Compound  System  Functional  Remark  Result
V_O–H complex near the a-Al2O3/a-InGa3Zn2O8 interface  distance from interface 1 into the amorphous Al2O3: 1.2 Å  HISS  one site in one model; one charge is only metastable; the same calculation in HSE06 missed its lab check  transition level above valence band of amorphous InGa3Zn2O8 (+1/0) 5.38 eV; transition level above valence band of amorphous InGa3Zn2O8 (+1/-1) 4.74 eV; transition level above valence band of amorphous InGa3Zn2O8 (0/-1) 4.10 eV
complex of one oxygen vacancy and 2 hydrogen atoms near the a-HfO2/a-InGa3Zn2O8 interface  distance from interface 1 into the amorphous HfO2: 0.2 Å  TASK  one site in one model; the passivant doesn't stay bonded at the defect; the same calculation in HSE06 missed its lab check  transition level above valence band of amorphous InGa3Zn2O8 (+4/+2) 2.69 eV